{"compound": "tolbachite (copper(II) chloride)", "space_group": "C2/m, No. 12", "system": "Cu-site Au (Au_Cu), Au doping level: 25%", "method": "PBE+D3(BJ)", "cell parameter a [Å]": 7.116, "lattice constant b [Å]": 3.361, "lattice constant c [Å]": 6.723, "⟨dNN⟩ (dopant site, 4-fold coordination) [Å]": 2.363, "volumetric strain based on volume per atom [%]": 4.971}
{"compound": "IGZO", "space_group": "R3m, No. 160", "system": "O-site F (F_O) (next to 1 Ga and 3 Zn), 1 in every 16 substituted", "method": "GGA-PBE", "cell parameter a [Å]": 3.375, "lattice constant c [Å]": 26.52, "⟨dNN⟩ (dopant site, 4-fold coordination) [Å]": 2.212, "volumetric strain based on volume per atom [%]": 2.283}
{"compound": "SnTiBa2O6", "space_group": "Fm-3m, No. 225", "system": "Sn-site Sb (Sb_Sn), 1 in every 4 substituted", "method": "GGA-PBE", "cell parameter a [Å]": 8.220, "⟨dNN⟩ (dopant site, 6-fold coordination) [Å]": 2.128, "volumetric strain based on volume per atom [%]": 0.842}
{"compound": "Mg2CaSb2", "space_group": "P-3m1, No. 164", "system": "Sb-site Ge (Ge_Sb), Ge doping level: 16.7%", "method": "GGA-PBEsol", "cell parameter a [Å]": 4.616, "lattice constant c [Å]": 7.339, "⟨dNN⟩ (dopant site, 7-fold coordination) [Å]": 2.869, "volumetric strain based on volume per atom [%]": -2.765}